According to r2SCAN, orthorhombic Zn₃Hg₃SeTe₅ (No. 25) has a lowest optical phonon frequency at Γ (imaginary shown as negative) of 11.68 cm^-1, an average lattice thermal conductivity at 300 K of 0.897 W/(m·K) and a κl,avg (300 K, no isotope scattering) of 0.906 W/(m·K).